Simulation summary

HF-mediated aqueous-phase cleavage of the Si-O bond at Si(OH)₂-O in the ring Si(OH)₂O(SiH₂O)₃, standing for SiO₂, 3 additional explicit H₂O, etchant at 1 mol L⁻¹, associative reaction path / ωB97M-V/C-PCM//B3LYP-D4 (remark: this method missed its lab check) / free energy of activation from the separated reactants to the first transition state at 25 °C (Si–F bond formation with 3 hydrogen transfers) 71.1 kJ/mol / Gibbs free energy of the first intermediate (adduct) relative to the separated reactants at 25 °C 19.9 kJ/mol / Gibbs free energy of TS3 (H transfer) relative to the separated reactants at 25 °C 47.1 kJ/mol / Gibbs free energy change for forming the third intermediate (adduct) from the isolated reactants at 25 °C 42.3 kJ/mol